Calculated properties

- intermetallic Sr₂Pd₃InGa₄ (P-4m2): r2SCAN resistivity–mean free path product along the worst axis 30.4 ×10⁻¹⁶ Ω m²
- intermetallic Pt₆Ga₈Al (R-3): r2SCAN resistivity–mean free path product along the worst axis 26.2 ×10⁻¹⁶ Ω m²